Computed values

gas-phase addition pathway from WOCl₄ + N₂H₄ to W(NH₂NH)(OH)Cl₄ / transition-state theory with Eckart tunneling on r2SCAN-D4//ωB97X-D3(BJ) (remark: not checked against measurements; may be far slower at low pressure) / log10 of the rate constant in cm³ molecule⁻¹ s⁻¹ (100 °C, high-pressure limit) -18.8 / log10 of the rate constant in cm³ molecule⁻¹ s⁻¹ (200 °C, high-pressure limit) -18.1 / log10 of the rate constant in cm³ molecule⁻¹ s⁻¹ (300 °C, high-pressure limit) -17.6 / log10 of the rate constant in cm³ molecule⁻¹ s⁻¹ (400 °C, high-pressure limit) -17.2
gas-phase reaction CH3CH2OH + SiH(NH2)3 → H2 + Si(NH2)3(OCH2CH3), second reactant: a molecular model of a hydride on nitride; surface modeled: silicon nitride / transition-state theory with Eckart tunneling on ωB97M-V//ωB97X-D3(BJ) (remark: not checked against measurements) / log10 of the rate constant in cm³ molecule⁻¹ s⁻¹ (100 °C, high-pressure limit) -29.5 / log10 of the rate constant in cm³ molecule⁻¹ s⁻¹ (200 °C, high-pressure limit) -26.6 / log10 of the rate constant in cm³ molecule⁻¹ s⁻¹ (300 °C, high-pressure limit) -24.6 / log10 of the rate constant in cm³ molecule⁻¹ s⁻¹ (400 °C, high-pressure limit) -23.2
the gas-phase abstraction Ni(acac)2 + Cl → Ni(CH3C(O)CHC(CH2)O)(acac) + HCl, acac: acetylacetonate / transition-state theory with Eckart tunneling on PBE0-D3(BJ)//ωB97X-D3(BJ) (remark: not checked against measurements; a ground state's spin is unsure) / log10 of the rate constant in cm³ molecule⁻¹ s⁻¹ (100 °C, high-pressure limit) -9.4 / log10 of the rate constant in cm³ molecule⁻¹ s⁻¹ (200 °C, high-pressure limit) -9.4 / log10 of the rate constant in cm³ molecule⁻¹ s⁻¹ (300 °C, high-pressure limit) -9.5 / log10 of the rate constant in cm³ molecule⁻¹ s⁻¹ (400 °C, high-pressure limit) -9.7
gas-phase oxidative addition of H₂O to Rh(CH₂CHCH₂)(CO)₂ to form RhH(CH₂CHCH₂)(OH)(CO)₂ / transition-state theory with Eckart tunneling on ωB97M-V//ωB97X-D3(BJ) (remark: this method missed its lab check on rates; may be far slower at low pressure) / log10 of the rate constant in cm³ molecule⁻¹ s⁻¹ (100 °C, high-pressure limit) -38.4 / log10 of the rate constant in cm³ molecule⁻¹ s⁻¹ (200 °C, high-pressure limit) -33.2 / log10 of the rate constant in cm³ molecule⁻¹ s⁻¹ (300 °C, high-pressure limit) -29.7 / log10 of the rate constant in cm³ molecule⁻¹ s⁻¹ (400 °C, high-pressure limit) -27.2
homogeneous gas reaction in which VOCl₃ and Si₂H₆ swap ligands to yield VH(O)Cl₂ and SiH₃SiH₂Cl / transition-state theory with Eckart tunneling on PBE0-D3(BJ)//ωB97X-D3(BJ) (remark: not checked against measurements) / log10 of the rate constant in cm³ molecule⁻¹ s⁻¹ (100 °C, high-pressure limit) -26.9 / log10 of the rate constant in cm³ molecule⁻¹ s⁻¹ (200 °C, high-pressure limit) -24.3 / log10 of the rate constant in cm³ molecule⁻¹ s⁻¹ (300 °C, high-pressure limit) -22.5 / log10 of the rate constant in cm³ molecule⁻¹ s⁻¹ (400 °C, high-pressure limit) -21.3
homogeneous gas reaction in which WCl₆ and Zn(C₂H₅)₂ swap ligands to yield W(C₂H₅)Cl₅ and Zn(C₂H₅)Cl / transition-state theory with Eckart tunneling on r2SCAN-D4//ωB97X-D3(BJ) (ωB97X-V for some structures) (remark: not checked against measurements) / log10 of the rate constant in cm³ molecule⁻¹ s⁻¹ (100 °C, high-pressure limit) -22.6 / log10 of the rate constant in cm³ molecule⁻¹ s⁻¹ (200 °C, high-pressure limit) -21.0 / log10 of the rate constant in cm³ molecule⁻¹ s⁻¹ (300 °C, high-pressure limit) -19.9 / log10 of the rate constant in cm³ molecule⁻¹ s⁻¹ (400 °C, high-pressure limit) -19.1
the gas-phase protolysis MoOF4 + N2H4 → MoO(NH2NH)F3 + HF / transition-state theory with Eckart tunneling on r2SCAN-D4//ωB97X-D3(BJ) (remark: the same calculation in ωB97M-V missed its lab check on rates) / log10 of the rate constant in cm³ molecule⁻¹ s⁻¹ (100 °C, high-pressure limit) -13.0 / log10 of the rate constant in cm³ molecule⁻¹ s⁻¹ (200 °C, high-pressure limit) -13.4 / log10 of the rate constant in cm³ molecule⁻¹ s⁻¹ (300 °C, high-pressure limit) -13.5 / log10 of the rate constant in cm³ molecule⁻¹ s⁻¹ (400 °C, high-pressure limit) -13.6
the gas-phase reaction Mo(MeCp)(CO)(NO) + Si(NH2)4 → MoH(NHSi(NH2)3)(MeCp)(CO)(NO), second reactant: a molecular model of an amino group; surface modeled: silicon nitride / transition-state theory with Eckart tunneling on ωB97M-V//ωB97X-D3(BJ) (remark: not checked against measurements; the pair may be trapped as a complex) / log10 of the rate constant in cm³ molecule⁻¹ s⁻¹ (100 °C, high-pressure limit) -15.3 / log10 of the rate constant in cm³ molecule⁻¹ s⁻¹ (200 °C, high-pressure limit) -15.3 / log10 of the rate constant in cm³ molecule⁻¹ s⁻¹ (300 °C, high-pressure limit) -15.2 / log10 of the rate constant in cm³ molecule⁻¹ s⁻¹ (400 °C, high-pressure limit) -15.2
gas-phase reaction Hf(N(CH3)2)3Cp + C6H5OH → Hf(OC6H5)(N(CH3)2)3 + CpH, second reactant: a molecular model of a phenolic hydroxyl; surface modeled: an oxidised carbon mask, or a resist / transition-state theory with Eckart tunneling on PBE0-D3(BJ)//ωB97X-D3(BJ) (remark: not checked against measurements) / log10 of the rate constant in cm³ molecule⁻¹ s⁻¹ (100 °C, high-pressure limit) -22.2 / log10 of the rate constant in cm³ molecule⁻¹ s⁻¹ (200 °C, high-pressure limit) -21.1 / log10 of the rate constant in cm³ molecule⁻¹ s⁻¹ (300 °C, high-pressure limit) -20.3 / log10 of the rate constant in cm³ molecule⁻¹ s⁻¹ (400 °C, high-pressure limit) -19.7
gas-phase reaction Hf(CH3O)3Cp + cyclo[NHSiH2NHSiH2] → Hf(NHSiH2NHSiH2(cyclo[CHCHCHCHCH]))(CH3O)3, second reactant: a molecular model of a silazane ring of two Si; surface modeled: silicon nitride / transition-state theory with Eckart tunneling on ωB97M-V//ωB97X-D3(BJ) (remark: not checked against measurements; another of the model's groups binds in the highest saddle, which may lie too low; a structure keeps a stray imaginary mode) / log10 of the rate constant in cm³ molecule⁻¹ s⁻¹ (100 °C, high-pressure limit) -25.7 / log10 of the rate constant in cm³ molecule⁻¹ s⁻¹ (200 °C, high-pressure limit) -23.7 / log10 of the rate constant in cm³ molecule⁻¹ s⁻¹ (300 °C, high-pressure limit) -22.4 / log10 of the rate constant in cm³ molecule⁻¹ s⁻¹ (400 °C, high-pressure limit) -21.4
gas-phase reaction Al(CH3)3 + SiH3NHSiH3 → Al(N(SiH3)2)(CH3)2 + CH4, second reactant: a molecular model of an imide bridge; surface modeled: silicon nitride / transition-state theory with Eckart tunneling on PW6B95-D3(BJ)//ωB97X-D3(BJ) (remark: not checked against measurements) / log10 of the rate constant in cm³ molecule⁻¹ s⁻¹ (100 °C, high-pressure limit) -17.2 / log10 of the rate constant in cm³ molecule⁻¹ s⁻¹ (200 °C, high-pressure limit) -16.8 / log10 of the rate constant in cm³ molecule⁻¹ s⁻¹ (300 °C, high-pressure limit) -16.5 / log10 of the rate constant in cm³ molecule⁻¹ s⁻¹ (400 °C, high-pressure limit) -16.3
gas-phase reaction MoH2Cp2 + SiF(OSiH3)3 → MoHCp2F + SiH(OSiH3)3, second reactant: a molecular model of a fluoride; surface modeled: silica / transition-state theory with Eckart tunneling on PBE0-D3(BJ)//ωB97X-D3(BJ) (remark: not checked against measurements) / log10 of the rate constant in cm³ molecule⁻¹ s⁻¹ (100 °C, high-pressure limit) -41.9 / log10 of the rate constant in cm³ molecule⁻¹ s⁻¹ (200 °C, high-pressure limit) -36.5 / log10 of the rate constant in cm³ molecule⁻¹ s⁻¹ (300 °C, high-pressure limit) -33.0 / log10 of the rate constant in cm³ molecule⁻¹ s⁻¹ (400 °C, high-pressure limit) -30.5
the gas-phase reaction CH3C(O)OH + Si(NH2)(OSiH3)3 → NH3 + Si(OSiH3)3(OC(O)(CH3)), second reactant: a molecular model of an amino group on oxide; surface modeled: silicon oxynitride / transition-state theory with Eckart tunneling on PW6B95-D3(BJ)//ωB97X-D3(BJ) (remark: not checked against measurements; overstated, as the saddle lies below the reactants) / log10 of the rate constant in cm³ molecule⁻¹ s⁻¹ (100 °C, high-pressure limit) -15.9 / log10 of the rate constant in cm³ molecule⁻¹ s⁻¹ (200 °C, high-pressure limit) -16.2 / log10 of the rate constant in cm³ molecule⁻¹ s⁻¹ (300 °C, high-pressure limit) -16.3 / log10 of the rate constant in cm³ molecule⁻¹ s⁻¹ (400 °C, high-pressure limit) -16.4
gas-phase reaction Ru(C2H5)Cp(CO) + C6H5OH → RuH(OC6H5)(C2H5)Cp(CO), second reactant: a molecular model of a phenolic hydroxyl; surface modeled: an oxidised carbon mask, or a resist / transition-state theory with Eckart tunneling on PW6B95-D3(BJ)//ωB97X-D3(BJ) (remark: not checked against measurements) / log10 of the rate constant in cm³ molecule⁻¹ s⁻¹ (100 °C, high-pressure limit) -28.1 / log10 of the rate constant in cm³ molecule⁻¹ s⁻¹ (200 °C, high-pressure limit) -25.6 / log10 of the rate constant in cm³ molecule⁻¹ s⁻¹ (300 °C, high-pressure limit) -23.9 / log10 of the rate constant in cm³ molecule⁻¹ s⁻¹ (400 °C, high-pressure limit) -22.7
the gas-phase ligand exchange Cu(P(CH3)3)(acac) + AlH3 → CuH(P(CH3)3) + AlH2(acac), acac: acetylacetonate / transition-state theory with Eckart tunneling on ωB97M-V//ωB97X-D3(BJ) (remark: not checked against measurements; in ωB97M-V at 300 °C it's limited by collisions, so only an upper bound; overstated, as the saddle lies below the reactants) / log10 of the rate constant in cm³ molecule⁻¹ s⁻¹ (100 °C, high-pressure limit) -9.4 / log10 of the rate constant in cm³ molecule⁻¹ s⁻¹ (200 °C, high-pressure limit) -9.3 / log10 of the rate constant in cm³ molecule⁻¹ s⁻¹ (300 °C, high-pressure limit) -9.3 / log10 of the rate constant in cm³ molecule⁻¹ s⁻¹ (400 °C, high-pressure limit) -9.2
the gas-phase reaction HfCpCl3 + HOSiH2OSiH2OH → Hf(OSiH2OSiH2OH)Cl3 + CpH, second reactant: a molecular model of a pair of neighbouring silanols; surface modeled: silica / transition-state theory with Eckart tunneling on ωB97M-V//ωB97X-D3(BJ) (remark: not checked against measurements; a proton relay through the neighboring OH wasn't searched, and can be far lower; another of the model's groups binds in the highest saddle, which may lie too low) / log10 of the rate constant in cm³ molecule⁻¹ s⁻¹ (100 °C, high-pressure limit) -19.3 / log10 of the rate constant in cm³ molecule⁻¹ s⁻¹ (200 °C, high-pressure limit) -19.0 / log10 of the rate constant in cm³ molecule⁻¹ s⁻¹ (300 °C, high-pressure limit) -18.7 / log10 of the rate constant in cm³ molecule⁻¹ s⁻¹ (400 °C, high-pressure limit) -18.4